First-principles data

1. Ag2BiSbSe4 in Imma, orthorhombic, (110) slab, slab thickness = 8.6 Å: HSE06 surface energy per unit area 0.2 J/m2
2. Mg3Zn2Sn in P4/mmm, (110) surface, 11.7 Å film: r2SCAN surface energy per unit area 0.7 J/m2
3. Ti2CoNiSi2 in Pmc21: HSE06 electronic density of states near the Fermi level (within about 0.4 eV) 0.472 states/eV per atom
4. LiBa3Nb2O9 in P-3m1, trigonal, neutral O vacancy (V_O) (next to 1 Li and 1 Nb), 30 atoms/cell: r2SCAN average nearest-neighbor outward relaxation at the defect site 0.276 Å, displacement d_max of the most displaced host atom 0.447 Å
5. Sr2Zn3O5 in Immm, orthorhombic: HSE12s conduction-band effective mass 0.36 m0
6. In6PAs5 in R3, neutral As-on-In antisite (site 4 of 4), 48-atom cell: r2SCAN average nearest-neighbor outward relaxation at the defect site -0.013 Å, displacement d_max of the most displaced host atom 0.021 Å
7. Rh4CoNi5 in C2/m, monoclinic, (100) slab, slab thickness = 19.1 Å: HSE06 (remark: doubtful: the run may have ended in a false, metastable or unconverged electronic or spin state) net magnetization 1.2 μB per atom
8. ordered RhAs0.5Sb0.5 in P21/c, monoclinic, Bi at the As position (Bi_As), 25% Bi doping: r2SCAN lattice constant a 7.585 Å, unit-cell edge length b 6.395 Å, lattice constant c 5.883 Å, average distance from the dopant site to its 6 nearest neighbors 2.737 Å, atomic volume change ΔΩ/Ω_0 4.020 %
9. RhNi4 in I4/m, (101) surface, 9.0 Å film: r²SCAN+rVV10 electron work function 4.7 eV
10. antifluorite Rb2O in Fm-3m, (110) surface, 14.2 Å film: r2SCAN theoretical direct gap E_g,dir 1.233 eV
11. CaCu3S3 in R-3, rhombohedral, Ba at the Ca position (Ba_Ca), 1-in-8 replacement: r2SCAN electronic density of states near the Fermi level (within about 0.4 eV) 0.631 states/eV per atom
12. NiC2O4 in P21/c, monoclinic, neutral Ni vacancy (V_Ni), 28 atoms/cell: PBEsol (remark: not the ground state) total spin magnetic moment of the cell 4 μB, maximum local spin moment 1.197 μB
13. NpTe in Fm-3m, cubic, (110) slab, slab thickness = 12.9 Å: PBEsol electron work function 3.2 eV
14. CsCl2 in I4/mmm, tetragonal, (100) slab, slab thickness = 9.4 Å: r2SCAN IP 6.2 eV
15. Y2C2Se in P-1, triclinic, B at the C position (B_C) (site 2 of 2), 1-in-12 replacement: PBEsol lattice constant a 3.972 Å, unit-cell edge length b 6.803 Å, lattice constant c 7.025 Å, mean distance between the dopant and the closest atom 1.399 Å, atomic volume change ΔΩ/Ω_0 0.687 %
16. YNi2Cu4 in I4/mmm, (101) surface, 3.8 Å film: PBEsol electronic density of states near the Fermi level (within about 0.2 eV) 0.549 states/eV per atom
17. TaFe4Al3 in P4/mmm, tetragonal, neutral Al vacancy (V_Al) (next to 5 Al, 8 Fe and 1 Ta), 32 atoms/cell: r2SCAN (remark: doubtful) average nearest-neighbor outward relaxation at the defect site -0.101 Å, displacement d_max of the most displaced host atom 0.349 Å
18. orthorhombic BeSiN2 in Pna21, Pt substituting for Be, 1 in 8: r²SCAN-L theoretical widest gap in the density of states around E_F 2.694 eV, theoretical energy gap between occupied and unoccupied states 0.426 eV
19. V3W2Al in P4/mmm, tetragonal, Ge at the Al position (Ge_Al), 1-in-4 replacement: r²SCAN+D3(BJ)-ATM+SOC (remark: doubtful: the average over energy may be far from the value at the Fermi level itself, and can even change the other way) electronic density of states near the Fermi level (within about 0.4 eV) 0.748 states/eV per atom
20. PdAu12In6 in R-3, rhombohedral, (0001) slab, slab thickness = 8.0 Å: r²SCAN+SOC (remark: doubtful) electronic density of states near the Fermi level (within about 0.2 eV) 0.282 states/eV per atom
21. Sr2Pd4AuGa3 in P-4m2, tetragonal, neutral Pd vacancy (V_Pd) (site 1 of 3), 30-atom host supercell, chemical potentials taken from the elemental phases: HSE06 (remark: doubtful: it includes the strain energy of another functional's geometry) formation energy 1.6 eV
22. Zn2In3MnS8 in R-3m: HSE06 maximum local spin moment 4.193 μB
23. Ba2AgAuSb2 in P-6m2, hexagonal: rSCAN electronic density of states near the Fermi level (within about 0.4 eV) 0.079 states/eV per atom
24. Sc4Ir3 in R-3m, rhombohedral, Ti at the Sc position (Ti_Sc) (7-fold site), 1-in-16 replacement: HSE06 electronic density of states near the Fermi level (within about 0.4 eV) 0.449 states/eV per atom